Calculated properties

DFT (PBEsol) gives In2GaAlSe6 in Cm, No. 8 a volume per atom of 27.7 Å^3/atom. DFT (PBEsol) predicts that SnWO5 in Pm (+1.5% biaxial strain in the (001) plane) has a lattice parameter along the a axis of 3.852 Å, a cell parameter along the b axis of 3.835 Å, a unit cell dimension c of 6.758 Å, a crystal density of 6.474 g/cc, an average nearest-neighbor distance of 1.900 Å and a smallest first-neighbour distance of tin of 1.950 Å. DFT (PBEsol) gives GaSbP2 in P-4m2, No. 115 a volume per atom of 24.2 Å^3/atom. DFT (PBE) predicts that Pt2GeSi in Pm has a formation enthalpy of -0.49 eV per atom. EAM (force field) predicts that Fe3Pt3PdNi5 in Pm, No. 6 (+1.5% uniaxial strain along [100]) has a volume per atom of 12.2 Å^3/atom. DFT-LDA predicts that PtNi2 in Cmmm, No. 65 has a formation enthalpy of -0.06 eV per atom. DFT (PBEsol) predicts that Li2MgNb2O7 in I4/mmm, No. 139 has a computed bandgap of 1.45 eV. rev-vdW-DF2 predicts that LiSbO2 in P4mm, No. 99 (-0.8% uniaxial strain along [110]) has a computed bandgap of 1.39 eV. PBE+U gives MgMnB3O7 in Cmme, No. 67 a lattice parameter along the a axis of 7.924 Å, a cell parameter along the b axis of 11.76 Å and a unit cell dimension c of 4.547 Å. PBE+D3 gives In2NP in P-6m2, No. 187 a volume per atom of 21.4 Å^3/atom. vdW-DF-cx gives Fe2Pt2Ni in I4mm, No. 107 (on the lattice of Fe2Co2Ni) a computed bandgap of 0.00 eV. r2SCAN meta-GGA predicts that Rb12IClBr10 in C2/m, No. 12 (at 1.5 GPa) has a computed E_g (direct) of 4.774 eV. DFT (PBE) gives ZnSn3S4 in R-3m, No. 166 a crystal density of 5.010 g/cc, an average nearest-neighbor distance of 2.806 Å, a lattice parameter along the a axis of 4.004 Å, a unit cell dimension c of 39.36 Å and a ⟨d_NN⟩ (Zn site, 6-fold coordination) of 2.665 Å. PET-OMat-S (machine-learned potential) predicts that Si2GeN4 in P1, No. 1 (-0.5% uniaxial strain along [010]) has an energy relative to the unstrained structure of 0.242 meV atom⁻¹ and an applied uniaxial stress (σ > 0 for tension) of -1.394 GPa. DFT-LDA gives MgHgSeTe in R3m, No. 160 a formation enthalpy of -0.62 eV per atom. revPBE predicts that FeCoPtNi in Pmmm, No. 47 has a density of electronic states g(E) within roughly 0.2 eV on either side of the Fermi level of 0.661 states/eV per atom, a mean Fermi velocity ⟨v_F⟩ of 3.546 10⁵ m/s, a spin polarization ratio near the Fermi energy of -42.96 % and a maximum site-projected spin moment of 2.861 μ_B.